[r2SCAN meta-GGA] CaZr3P4 (R-3m): magnetic moment = 0.0 Bohr magnetons per atom